Computed values

## AlGeTe (R-3m), carriers: holes
HSE06 with spin-orbit coupling where it matters, averaged at 300 K, over all directions results
mean hole mass in HSE06: 0.32 mₑ

## In2SiTe4 (I-4)
HSE06 with spin-orbit coupling where it matters, averaged at 300 K, over all directions results
mean hole mass in HSE06: 0.90 mₑ

## Ag3AuTe2 (I4_132)
HSE06 with spin-orbit coupling where it matters, averaged at 300 K, over all directions results
mean hole mass in HSE06: 0.82 mₑ

## Mg3ZnSe4 (P-43m)
HSE06 with spin-orbit coupling where it matters, averaged at 300 K, over all directions results
mean hole mass in HSE06: 1.13 mₑ

## beryllium diphosphide (C2/c)
HSE06 with spin-orbit coupling where it matters, averaged at 300 K, over all directions results
mean hole mass in HSE06: 0.43 mₑ

## SrZrSe3 (Pnma)
HSE06 with spin-orbit coupling where it matters, averaged at 300 K, over all directions results
mean hole mass in HSE06: 0.40 mₑ

## AlSb (F-43m)
HSE06 with spin-orbit coupling where it matters, averaged at 300 K, over all directions results
mean hole mass in HSE06: 0.38 mₑ
expt.: hole mass 0.4 m_e

## AgMgGaSe3 (Cm)
HSE06 with spin-orbit coupling where it matters, averaged at 300 K, over all directions results
mean hole mass in HSE06: 0.78 mₑ

## Cu2CdGeTe3Se (Cm)
HSE06 with spin-orbit coupling where it matters, averaged at 300 K, over all directions results
mean hole mass in HSE06: 0.42 mₑ

## Ag2GeS3 (Cmc21)
HSE06 with spin-orbit coupling where it matters, averaged at 300 K, over all directions results
mean hole mass in HSE06: 1.16 mₑ

## GaAl2Sb3 (Cc)
HSE06 with spin-orbit coupling where it matters, averaged at 300 K, over all directions results
mean hole mass in HSE06: 0.35 mₑ

## stannite CZGeS (I-42m)
HSE06 with spin-orbit coupling where it matters, averaged at 300 K, over all directions results
mean hole mass in HSE06: 0.75 mₑ